At the r2SCAN+rVV10 level, the etch step (*O)3GeF + HF(g) → (*O)2GeF2 + *OH (HF breaking the Ge-O back bond; Ge in place of the reacting Si atom) on α-cristobalite SiO₂(101) surface with 4.9 single silanols/nm² (1.63 nm² supercell) shows a change in the cell's outward dipole (with the products adsorbed, from the surface before the step) of -0.09 e Å.
According to r2SCAN+rVV10, the etch step (*Si)2(*SiH)SiF + HF(g) + H2O(g) → (*Si)2SiF2 + *SiH2 + H2O(g) (HF breaking the Si-Si dimer bond, with H2O as the proton's relay; biaxially strained by -2%) on dimerized Si(100)-(2×1) with one terminal Si-H bond per dimer atom (1.14 nm² supercell) has a change in the cell's outward dipole (at the transition state, from the surface before the step) of 0.44 e Å, a Hirshfeld charge of the reacting F atom (at the transition state) of -0.16 e, a Hirshfeld charge of the reacting O atom (at the transition state) of -0.08 e and a change in the cell's outward dipole (after the step, with any gaseous product gone, from the surface before the step) of -0.02 e Å.